LaSnO, (100) film, about 10 Å thick (on the ordered crystal's own axes) by DFT (PBEsol) → calculated bandgap energy 0.00 eV
D019 SnTi3, (10-11) surface, d_slab = 10.3 Å by HSE06 hybrid DFT → calculated bandgap energy 0.00 eV
Hg4CdSe2Te3 (R3m), (11-20) surface, d_slab = 9.0 Å by HSE06 hybrid DFT (remark: doubtful: the cells may differ in a second way, such as a distortion that only some of them made, so their differences needn't come from the stated change) → calculated bandgap energy 1.42 eV
Zr2Hf3S4Se6 (Cm) by r²SCAN+D3(BJ)+SOC → calculated bandgap energy 0.75 eV
Pd2Ni3GeSi3 (Amm2) by HSE06 hybrid DFT → calculated bandgap energy 0.00 eV
Al2Ag2SSe3 (C2) by evGW0@r²SCAN → calculated bandgap energy 2.77 eV
InAuCu3Sb (R3m) by HSE06 hybrid DFT → calculated bandgap energy 0.00 eV
Mg2TaN3 (Cmc21), (100) surface, 5.1 Å film by r2SCAN meta-GGA → calculated bandgap energy 2.75 eV